Calculated properties

formula & symmetry & theory & result \\
\hline
TaW$_3$ & #166 & DFT (r2SCAN) & tantalum electric field gradient (V$_{zz}$) 7.04 ×10²¹ V/m²; asymmetry parameter of the electric field gradient at Ta 0.00; magnitude of C$_Q$(Ta) 540 MHz; highest nuclear quadrupole resonance frequency of tantalum 116 MHz; tungsten electric field gradient (V$_{zz}$) 5.57 ×10²¹ V/m²; asymmetry parameter of the electric field gradient at W 0.88 \\
V$_6$CoNi & #200 & DFT (r2SCAN) & vanadium electric field gradient (V$_{zz}$) 3.62 ×10²¹ V/m²; asymmetry parameter of the electric field gradient at V 0.28; magnitude of C$_Q$(V) 4.56 MHz; highest nuclear quadrupole resonance frequency of vanadium 0.969 MHz; cobalt electric field gradient (V$_{zz}$) 0.00 ×10²¹ V/m²; nickel electric field gradient (V$_{zz}$) 0.00 ×10²¹ V/m² \\
Cs$_2$HgZn$_2$Se$_4$ & #12 & r²SCAN+rVV10 & cesium electric field gradient (V$_{zz}$) 5.92 ×10²¹ V/m²; asymmetry parameter of the electric field gradient at Cs 1; magnitude of C$_Q$(Cs) 0.491 MHz; highest nuclear quadrupole resonance frequency of cesium 0.094 MHz; zinc electric field gradient (V$_{zz}$) 2.45 ×10²¹ V/m²; asymmetry parameter of the electric field gradient at Zn 0.95 \\
ordered Mg$_{0.5}$Hg$_{0.5}$Br$_2$ & #166 & r²SCAN+rVV10 & magnesium electric field gradient (V$_{zz}$) 0.29 ×10²¹ V/m²; asymmetry parameter of the electric field gradient at Mg 0.00; magnitude of C$_Q$(Mg) 1.39 MHz; highest nuclear quadrupole resonance frequency of magnesium 0.417 MHz \\
Li$_5$AgS$_3$ & #15 & DFT (r2SCAN) & silver electric field gradient (V$_{zz}$) 2.79 ×10²¹ V/m²; asymmetry parameter of the electric field gradient at Ag 0.87 \\
Nb$_4$SiBi$_2$ & #140 & DFT (r2SCAN) & bismuth electric field gradient (V$_{zz}$) 10.9 ×10²¹ V/m²; asymmetry parameter of the electric field gradient at Bi 0.96; magnitude of C$_Q$(Bi) 111 MHz; highest nuclear quadrupole resonance frequency of bismuth 17.0 MHz \\
TiNb2V & P4/mmm & DFT (r2SCAN) & titanium electric field gradient (V$_{zz}$) 0.08 ×10²¹ V/m²; asymmetry parameter of the electric field gradient at Ti 0.00; magnitude of C$_Q$(Ti) 0.484 MHz; highest nuclear quadrupole resonance frequency of titanium 0.104 MHz; niobium electric field gradient (V$_{zz}$) -0.02 ×10²¹ V/m²; vanadium electric field gradient (V$_{zz}$) 0.20 ×10²¹ V/m² \\
Fr$_2$Be$_3$S$_4$ & #72 & DFT (r2SCAN) & francium electric field gradient (V$_{zz}$) -22.8 ×10²¹ V/m²; asymmetry parameter of the electric field gradient at Fr 0.11; sulfur electric field gradient (V$_{zz}$) 3.47 ×10²¹ V/m²; asymmetry parameter of the electric field gradient at S 0.73; magnitude of C$_Q$(S) 5.82 MHz; highest nuclear quadrupole resonance frequency of sulfur 3.16 MHz \\
Sn3TeSeS & P2_1/m & r²SCAN+rVV10 & tellurium electric field gradient (V$_{zz}$) -17.5 ×10²¹ V/m²; asymmetry parameter of the electric field gradient at Te 0.10; selenium electric field gradient (V$_{zz}$) -5.70 ×10²¹ V/m²; asymmetry parameter of the electric field gradient at Se 0.09; sulfur electric field gradient (V$_{zz}$) -2.10 ×10²¹ V/m²; asymmetry parameter of the electric field gradient at S 0.36 \\
ZrCuGa & #194 & DFT (r2SCAN) & zirconium electric field gradient (V$_{zz}$) -3.21 ×10²¹ V/m²; asymmetry parameter of the electric field gradient at Zr 0.00; magnitude of C$_Q$(Zr) 13.6 MHz; highest nuclear quadrupole resonance frequency of zirconium 4.09 MHz; copper electric field gradient (V$_{zz}$) -6.37 ×10²¹ V/m²; asymmetry parameter of the electric field gradient at Cu 0.00 \\
312 MAX phase Hf$_3$SnC$_2$ & - & DFT (r2SCAN) & tin electric field gradient (V$_{zz}$) -28.6 ×10²¹ V/m²; asymmetry parameter of the electric field gradient at Sn 0.00; carbon electric field gradient (V$_{zz}$) 0.42 ×10²¹ V/m²; asymmetry parameter of the electric field gradient at C 0.00 \\
Hf$_3$Fe$_2$Ru & #123 & DFT (r2SCAN) & iron electric field gradient (V$_{zz}$) -0.01 ×10²¹ V/m²; ruthenium electric field gradient (V$_{zz}$) 0.10 ×10²¹ V/m²; asymmetry parameter of the electric field gradient at Ru 0.00; magnitude of C$_Q$(Ru) 1.12 MHz; highest nuclear quadrupole resonance frequency of ruthenium 0.335 MHz \\
SrMg11Ni & C2/m & DFT (r2SCAN) & strontium electric field gradient (V$_{zz}$) 1.35 ×10²¹ V/m²; asymmetry parameter of the electric field gradient at Sr 0.52; magnitude of C$_Q$(Sr) 9.92 MHz; highest nuclear quadrupole resonance frequency of strontium 1.62 MHz; nickel electric field gradient (V$_{zz}$) -0.96 ×10²¹ V/m²; asymmetry parameter of the electric field gradient at Ni 0.30 \\
C$_{48}$H$_{26}$S$_2$ & #5 & r²SCAN+rVV10 & sulfur electric field gradient (V$_{zz}$) 17.0 ×10²¹ V/m²; asymmetry parameter of the electric field gradient at S 0.63; magnitude of C$_Q$(S) 28.5 MHz; highest nuclear quadrupole resonance frequency of sulfur 15.2 MHz \\
Ti$_4$Rh$_4$Pt$_5$ & #87 & DFT (r2SCAN) & titanium electric field gradient (V$_{zz}$) -0.88 ×10²¹ V/m²; asymmetry parameter of the electric field gradient at Ti 0.73; magnitude of C$_Q$(Ti) 5.28 MHz; highest nuclear quadrupole resonance frequency of titanium 1.07 MHz; rhodium electric field gradient (V$_{zz}$) 3.47 ×10²¹ V/m²; asymmetry parameter of the electric field gradient at Rh 0.83 \\
CaTi$_4$Se$_8$ & #166 & DFT (r2SCAN) & calcium electric field gradient (V$_{zz}$) -1.10 ×10²¹ V/m²; asymmetry parameter of the electric field gradient at Ca 0.00; magnitude of C$_Q$(Ca) 1.08 MHz; highest nuclear quadrupole resonance frequency of calcium 0.232 MHz \\
ZnGa2Te2S2 & C2 & r²SCAN+rVV10 & sulfur electric field gradient (V$_{zz}$) -10.7 ×10²¹ V/m²; asymmetry parameter of the electric field gradient at S 0.39; magnitude of C$_Q$(S) 17.9 MHz; highest nuclear quadrupole resonance frequency of sulfur 9.20 MHz \\
Cs$_2$CuHgBr$_6$ & #139 & r²SCAN+U+rVV10 & cesium electric field gradient (V$_{zz}$) -0.78 ×10²¹ V/m²; asymmetry parameter of the electric field gradient at Cs 0.00; magnitude of C$_Q$(Cs) 0.064 MHz; highest nuclear quadrupole resonance frequency of cesium 0.014 MHz; copper electric field gradient (V$_{zz}$) -6.95 ×10²¹ V/m²; asymmetry parameter of the electric field gradient at Cu 0.00 \\
CuPt-ordered InAs$_{0.5}$P$_{0.5}$ & #160 & r²SCAN+rVV10 & arsenic electric field gradient (V$_{zz}$) 1.37 ×10²¹ V/m²; asymmetry parameter of the electric field gradient at As 0.00; magnitude of C$_Q$(As) 10.3 MHz; highest nuclear quadrupole resonance frequency of arsenic 5.15 MHz; phosphorus electric field gradient (V$_{zz}$) -0.59 ×10²¹ V/m²; asymmetry parameter of the electric field gradient at P 0.00 \\
Zr$_3$NiPt$_2$ZnIn$_2$ & #38 & DFT (r2SCAN) & nickel electric field gradient (V$_{zz}$) 2.33 ×10²¹ V/m²; asymmetry parameter of the electric field gradient at Ni 0.87; magnitude of C$_Q$(Ni) 9.12 MHz; highest nuclear quadrupole resonance frequency of nickel 5.10 MHz; zinc electric field gradient (V$_{zz}$) 0.60 ×10²¹ V/m²; asymmetry parameter of the electric field gradient at Zn 0.89 \\
LaNi$_2$RhGa$_4$ & #166 & DFT (r2SCAN) & lanthanum electric field gradient (V$_{zz}$) 3.85 ×10²¹ V/m²; asymmetry parameter of the electric field gradient at La 0.00; magnitude of C$_Q$(La) 19.2 MHz; highest nuclear quadrupole resonance frequency of lanthanum 4.11 MHz; nickel electric field gradient (V$_{zz}$) -1.15 ×10²¹ V/m²; asymmetry parameter of the electric field gradient at Ni 0.00 \\
Pd$_{15}$InSn$_4$ & #123 & DFT (r2SCAN) & indium electric field gradient (V$_{zz}$) 0.76 ×10²¹ V/m²; asymmetry parameter of the electric field gradient at In 0.00; magnitude of C$_Q$(In) 14.2 MHz; highest nuclear quadrupole resonance frequency of indium 2.37 MHz \\
YTa$_2$B$_6$ & #191 & DFT (r2SCAN) & boron electric field gradient (V$_{zz}$) -0.41 ×10²¹ V/m²; asymmetry parameter of the electric field gradient at B 0.25; magnitude of C$_Q$(B) 0.398 MHz; highest nuclear quadrupole resonance frequency of boron 0.201 MHz \\
CaNi$_4$Ga$_6$ & #187 & DFT (r2SCAN) & calcium electric field gradient (V$_{zz}$) -1.53 ×10²¹ V/m²; asymmetry parameter of the electric field gradient at Ca 0.00; magnitude of C$_Q$(Ca) 1.51 MHz; highest nuclear quadrupole resonance frequency of calcium 0.324 MHz \\